Computed values

[HSE06] tetragonal Ba₄PdH₂F₆ (I4/mmm): calculated least direct gap = 2.35 eV
[r2SCAN] Sr3Ti4F18 (P-1): volume = 14.9 Å³/atom
[r2SCAN] LiAlTe2 (Pna21): net moment = 0.00 μB/atom
[r²SCAN+rVV10] trigonal SiAs₂ (P3): net moment = 0.00 μB/atom